First-principles data

## a-InGaZnO4 (cooling rate 270 K/ps), O atom (bonded to 1 In and 2 Ga; 3.44 Å from the defect) at an O vacancy holding one H (charge +1; as H on metal; the missing O was bonded to 1 Ga and 3 Zn; nearest metals Ga at 1.8 Å, Zn at 2.1 Å, Zn at 2.3 Å, Zn at 2.8 Å and Zn at 2.9 Å)
HSE06 on r2SCAN geometries results
remark: such values missed their lab check; a learned potential made the glass
¹⁷O NMR quadrupolar coupling parameter C_Q: 4.62 MHz